Task: estimate the r2SCAN-D4//rev-vdW-DF2 result for solid Ga2(NEt2)2(tBu)Cl3 (molecular crystal, space group P21/c, 4 formula units per primitive cell) (remark: the same calculation in rev-vdW-DF2 missed its lab check on differences between like compounds).
Answer: E_sub (no ZPE or thermal corrections) 117.7 kJ/mol, enthalpy of sublimation at 298 K, estimated as the static sublimation energy minus 2RT 112.8 kJ/mol and D4 dispersion contribution to the static sublimation energy 74.4 kJ/mol

Q: What does RPBE//rev-vdW-DF2 give for the reaction Ni(CH2CHCH2)(Cp)* + H* → Ni(CH2CHCH2)* + CpH* on Ni/Si-terminated NiSi(111) (remark: the path may rise further; the barrier may be far too high, as the path may not begin at the reactant's lowest pose; only an estimate, as no saddle converged)?
A: The ΔE‡ from the separately adsorbed reactants is 1.67 eV.

Task: estimate the LAK on r2SCAN geometries result for an In atom (bonded to 4 O; to 5 O without the defect; 2.56 Å from the defect) at an O vacancy (charge 0; the missing O was bonded to 1 In, 1 Ga and 2 Zn; nearest metals Ga at 1.7 Å, Zn at 1.7 Å, In at 2.6 Å, Zn at 2.8 Å and Ga at 3.7 Å) in amorphous InGaZnO4 cooled from the melt at 3 K/ps (remark: such values missed their lab check, which had only other elements; a learned potential made the glass).
Answer: ¹¹⁵In quadrupolar coupling constant C_Q -262 MHz

Q: What does transition-state theory on rev-vdW-DF2//r2SCAN+rVV10 (no better than guessing on published processes) give for the initial uptake of tricarbonyl(trimethylenemethane)ruthenium after the inhibitor aniline (100 Pa; a layer with a one-molecule gap in each cell wherever it stays) on bare Ru(0001) versus α-cristobalite SiO2(101) with 4.9 Cl per nm² (precursor at 10 Pa) (remark: this method missed its lab check on sticking probabilities; first steps on ideal surfaces, not a film's selectivity; this approach missed its lab check on selectivity; uptake on Ru(0001) may be too high)?
A: The log10 of the uptake rate on Ru(0001) over that on chlorinated cristobalite (150 °C) is 21.4, the log10 of the uptake rate on Ru(0001) over that on chlorinated cristobalite (250 °C) is 17.9 and the log10 of the uptake rate on Ru(0001) over that on chlorinated cristobalite (350 °C) is 15.5.

Q: What does B3LYP-D4/C-PCM with no outer waters give for [Ru(OH)4(H2O)2]− in water (octahedral, doublet)?
A: The shortest Ru–OH bond length is 1.974 angstrom, the maximum Ru–O bond length to a hydroxide ligand is 2.051 angstrom and the r(Ru–O_water) is 2.202 angstrom.

Q: What does LAK on r2SCAN geometries give for an O atom (bonded to 3 In; 3.10 Å from the defect) at interstitial H (charge -1; as H on metal; nearest metals In at 1.9 Å, In at 2.1 Å, In at 3.0 Å, Zn at 3.3 Å and Ga at 3.6 Å) in amorphous indium gallium zinc oxide with an atomic ratio of In:Ga:Zn = 4:2:3 (remark: such values missed their lab check; a learned potential made the glass; usually not the lowest form at this charge)?
A: The ¹⁷O C_Q is 4.61 MHz.

Q: What does HSE06-D3(BJ) on r2SCAN+rVV10 geometries give for a bilayer of WSSe (S-W-Se from the bottom) on MoSSe (S-Mo-Se from the bottom) in AbA CbC stacking (sites lettered from the bottom, anions in capitals, strained to a common lattice) (remark: not checked against measurements)?
A: The electrostatic potential of the top vacuum region relative to the bottom one is 1486.1 mV.

Q: What does PBEsol give for t-Hf0.5Zr0.5O2 (P42/nmc) (clamped to the polar phase's (011) plane at -3% biaxial strain, in its own lowest orientation, one quasi-random Hf16Zr16O64 cell) (remark: not checked against measurements; the tetragonal cell is distorted, and is tetragonal only on average)?
A: The one third of the trace of the optical dielectric tensor is 5.06.

Q: What does RPBE ΔSCF on r2SCAN+rVV10 geometries give for an O atom (in CO; bonded to C) of reacted Co(CO)3(NO) (split into C2CoNO3 (on Al and Ru) and CO (on Ru)) on pristine RuAl(110) (coverage 1.00 per nm²) (remark: its lab check passed, but had no case like this; other products may be lower)?
A: The oxygen 1s electron binding energy below the Fermi level after calibration against a single experimental peak is 531.70 eV.

Q: What does LAK with a full core hole on r2SCAN geometries give for an O atom (neighbours Ga at 1.95 Å (which has 5 O), Zn at 2.00 Å (4 O), In at 2.10 Å (5 O), In at 2.35 Å (6 O)) in amorphous In-Ga-Zn oxide (In:Ga:Zn = 3:1:1) (defect-free, quenched sample 2, 1 eV broadening, energy scale calibrated to ZnO's measured peak) (remark: not checked against measurements; a learned potential made the glass)?
A: The O K-edge XAS peak cross-section (1st of 2 peaks) is 1.29 Mb and the σ_abs at O K-edge peak 2 of 2 is 0.71 Mb.

Task: estimate the r²SCAN result for Na on Ga's site in wurtzite GaN (P63mc) (in its lowest form at each charge) (remark: not checked against measurements).
Answer: (−1/−2) level relative to the valence band maximum 0.90 eV, pressure coefficient of ε(-1/-2) − E_V 2 meV/GPa and pressure coefficient of the energy separation from the (-1/-2) level up to the CBM 33 meV/GPa

Task: estimate the transition-state theory on CCSD(T)//PBE0-D3(BJ) result for the gas-phase reaction GaCl2(NEtMe) → GaCl2(NHMe) + C2H4 (remark: not checked against measurements).
Answer: common logarithm of the unimolecular rate coefficient in the high-pressure limit (s⁻¹), 200 °C -20.5, common logarithm of the unimolecular rate coefficient in the high-pressure limit (s⁻¹), 300 °C -14.6 and common logarithm of the unimolecular rate coefficient in the high-pressure limit (s⁻¹), 400 °C -10.4

Q: What does HSE06 on r2SCAN geometries give for a Zn atom (neighbours O at 1.92, 1.94, 1.96 and 2.12 Å; H at 1.73 Å; nearest metal In at 2.93 Å; 1.73 Å from the defect) at interstitial H (charge 0; as H on metal; nearest metals Zn at 1.7 Å, In at 2.5 Å, Ga at 2.6 Å, In at 2.7 Å and In at 2.7 Å) in amorphous indium gallium zinc oxide with an atomic ratio of In:Ga:Zn = 2:1:1 (remark: a learned potential made the glass; this form is never the stable one in HSE06)?
A: The local s spin magnetization inside the PAW sphere is -0.016 electrons, the atomic p spin population (PAW sphere) is -0.006 electrons and the d contribution to the atomic spin moment inside the PAW sphere is 0.091 electrons.

Q: What does RPBE//rev-vdW-DF2 give for the loss of one H atom from adsorbed AlH2 to the W(110) surface, leaving AlH* and H*?
A: The energy barrier for the surface reaction from the adsorbed initial state is 0.09 eV.

Q: What does r2SCAN with HSE06 band edges + a polaron self-interaction correction give for Ga on Sn's site in rutile SnO2 (P42/mnm) (in the growth that favours it most, with chemical potentials relative to the elements of -3.57 eV for Ga and -3.41 eV for Sn) (remark: not checked against measurements)?
A: The energy of formation for net charge 0 with the electron chemical potential at the VBM is 2.18 eV.

Task: estimate the HSE06 result for an O–Si defect pair (O_i–Si_Hf) in monoclinic HfO2 (charge -1, spin 1/2, about C1 symmetry, nucleus: Hf with 8 O at 2.06 to 2.37 Å, 2.16 Å from the atom with the most spin) (remark: this charge is never the stable one).
Answer: spin density integrated over the atom's Voronoi cell -0.010 electrons, PAW-sphere p spin population of the atom -0.001 electrons and integrated d spin density inside the atomic PAW sphere -0.008 electrons

Q: What does r2SCAN on HSE06 geometries give for a vacancy–Al defect pair (v_O–Al_Si) in sinoite (Si2N2O) (charge 0, spin 1/2, about C1 symmetry, nucleus: N with 2 Si at 1.69 to 1.70 Å and 1 Al at 1.80 Å, 3.88 Å from the atom with the most spin) (remark: this charge is never the stable one; in a test radical the isotropic part was over 25% off the all-electron value)?
A: The isotropic part of the nitrogen-14 hyperfine tensor is 10.1 MHz and the nitrogen-14 anisotropic hyperfine parameter (A∥ − a)/2 is 1.55 MHz.

Task: estimate the CCSD(T)//ωB97X-D3(BJ) result for gaseous Hf(NMe2)(OMe) (name: (dimethylamido)(methoxo)hafnium) (remark: not checked against measurements; more diffuse functions might bind the anion more).
Answer: electron affinity (adiabatic) 0.05 eV and VDE of the anion 0.19 eV

Task: estimate the r²SCAN result for an O atom (bonded to 4 In; 3.72 Å from the defect) at interstitial H (charge -1; as H on metal; nearest metals In at 1.8 Å, In at 2.5 Å, In at 2.9 Å, Zn at 3.3 Å and Zn at 3.5 Å) in amorphous indium gallium zinc oxide with an atomic ratio of In:Ga:Zn = 4:1:1 (remark: such values missed their lab check; a learned potential made the glass; usually not the lowest form at this charge; includes a lasting rearrangement of the glass).
Answer: ¹⁷O C_Q 2.70 MHz and quadrupole asymmetry parameter η 0.56

Task: estimate the r2SCAN ΔSCF on r2SCAN+rVV10 geometries result for an Al atom (bonded to 3 C, and to N of the surface) of intact adsorbed AlMe3 on (0001)-oriented β-Si3N4 with surface concentrations of 6.0 × 10¹⁴ NH2/cm² and 6.0 × 10¹⁴ NH/cm² (coverage 0.67 per nm²) (remark: not checked against measurements).
Answer: ΔBE(Al 2p3/2) vs. Al bonded to 3 C in AlMe3(g) -3.33 eV, initial-state part of the Al 2p3/2 shift (relative to Al bonded to 3 C in gaseous AlMe3) -2.07 eV and final-state (screening) part of the Al 2p3/2 shift (relative to Al bonded to 3 C in gaseous AlMe3) -1.26 eV

Task: estimate the r2SCAN+rVV10 result for Gd,Si-codoped t-ZrO2 (P42/nmc) with 12.5% Gd and 6.25% Si on the cation sublattice and 3.12% of O sites vacant for charge compensation (stress-free, one quasi-random Zr26Gd4Si2O62 cell) (remark: the tetragonal cell is distorted, and is tetragonal only on average).
Answer: effective coordination number of Gd 7.4, mean bond length of gadolinium atoms 2.334 angstrom, effective coordination number of Zr 6.5, mean bond length of zirconium atoms 2.146 angstrom, effective coordination number of Si 4.0 and mean bond length of silicon atoms 1.658 angstrom

Q: What does CCSD(T)//ωB97X-D3(BJ) give for the gas-phase silylation reaction InF3 + SiH4 → In(SiH3)F2 + HF (remark: not checked against measurements)?
A: The heat of reaction ΔH at 298 K is -19.8 kJ/mol.

Q: What does HSE06 on r2SCAN+rVV10 geometries give for scandium-doped ZrO2, monoclinic P21/c polymorph, 6.25% cation-site substitution, 1.56% of O sites vacant as compensation (clamped to the polar phase's (001) plane at -1% biaxial strain, in its own lowest orientation, one quasi-random Zr30Sc2O63 cell) (remark: not checked against measurements)?
A: The total energy relative to the ferroelectric orthorhombic (Pca2_1) film is -49.7 meV per formula unit.

Q: What does ωB97M-V//ωB97X-D3(BJ) give for gaseous Ga(acac)3 (name: tris(acetylacetonato)gallium)?
A: The cation relaxation energy (E_relaxed − E_neutral geometry) is -0.62 eV.

Q: What does r2SCAN+rVV10 give for one Au atom on a free-standing octahedral (1T) PtSe2 monolayer missing one Se atom from the upper face and a nearest Se atom from the lower face (remark: this method missed its lab check)?
A: The binding energy at the most stable site, relative to the free atom (positive = bound) is 4.11 eV, the transition-state energy for penetration relative to the free atom is -2.17 eV, the energy change on moving one Au atom from the bulk to its most stable site is -0.29 eV, the energy change on moving one Au atom from the bulk to the transition state for crossing the sheet is 1.64 eV, the energy relative to an adatom on the pristine sheet at its deepest site is -2.57 eV and the energy change from an adatom on the pristine sheet to the transition state for crossing the sheet is -0.64 eV.

Q: What does r2SCAN-D4/SMD//B3LYP-D4 give for the aqueous reaction HF + H13FSi9 (SMILES F[Si]12[SiH2][SiH]3[SiH2][SiH]([SiH2][SiH]1[SiH2]3)[SiH2]2) → H14F2Si9 (SMILES F[Si]1(F)[SiH2][SiH]2[SiH2][SiH]([SiH3])[SiH2][SiH]1[SiH2]2) (undissociated molecules at 1 mol/L in pure water, no explicit solvent) (remark: checked against only a few measurements; the continuum hydrates HF too weakly)?
A: The G(products) − G(reactants) at 25 °C is -103.0 kJ/mol.

Q: What does r2SCAN+rVV10 give for the reaction Si2Cl6 → Si(SiCl3)Cl2* + Cl* on pristine Cu(111) (0.88 nm² cell)?
A: The Si–Cl separation at the saddle point for the bond that breaks is 2.15 angstrom, the lower bound on the imaginary frequency of the transition state is 128 cm⁻¹ and the ΔE_ZPE of the transition state with respect to the isolated reactants is -0.03 eV.

Q: What does PBEsol give for the band of the antisymmetric Ge-H stretch of GeH3 bonded to Ge (2 modes per cell) at the reacting site after the step GeH4(g) → GeH3* + H* (at two bonded surface atoms (bare Ge and bare Ge)) on Ge(110) slab with H atoms on the remaining surface sites (1.4 nm² cell) (remark: not checked against measurements; the product may have lower forms)?
A: The infrared intensity I_⊥ (per cell, field perpendicular to the surface plane) is 3.6 km/mol.

Task: estimate the r2SCAN+rVV10//rev-vdW-DF2 result for Al/Ir-terminated IrAl(110) with adsorbed AlHF (remark: the same calculation in rev-vdW-DF2 missed its lab check; a bond is so stretched that an adsorbate may be little more than its pieces).
Answer: E_form (ref. Al(s), HF(g)) -3.96 eV

Task: estimate the r²SCAN result for a Zn atom (bonded to 4 O at 1.93 to 2.02 Å) (the higher in coupling of 2 such) in a-InZnO (In:Zn = 1:1) (defect-free, quenched sample 1) (remark: such values missed their lab check; a learned potential made the glass).
Answer: electric quadrupole interaction constant C_Q(⁶⁷Zn) 15.9 MHz and quadrupole asymmetry parameter η 0.53

Task: estimate the transition-state theory on r2SCAN+rVV10 result for trimethoxy(propyl)silane adsorbed on hydroxylated monoclinic ZrO2(-111), with 4.5 bridging OH per nm² (1.33 nm² cell, gas at 10 Pa) (remark: not checked against measurements; includes a rearrangement of the surface).
Answer: log10 of the equilibrium site occupancy (fraction of sites) by the intact molecule at 250 °C, neglecting reactions 0.0

Q: What does rev-vdW-DF2 give for Ag_Nb in the outermost atomic layer of Nb(110)?
A: The Ag z-coordinate relative to the top atoms of the clean slab (positive towards vacuum) is 0.10 angstrom, the off-site displacement of Ag is 0.10 angstrom, the Ag–Nb nearest-neighbour distance is 2.86 angstrom, the Bader net atomic charge Q(Ag) is -0.79 e and the largest atomic displacement in the host lattice is 0.13 angstrom.